Calculations on Lu at the Hf position adjacent to a vacancy on the O sublattice in monoclinic hafnia (O site with Hf coordination number 3 and average bond distance 2.08 Å, supercell moment 0 μB for charge -1, 1 μB for charge -2) with DFT-HSE06 (remark: the pair isn't bound at some charges; such barriers missed their lab check, and real ones can be far lower) yield a classical thermal barrier for electron capture from the 1D configuration-coordinate model, starting charge state -1 of 0.14 eV.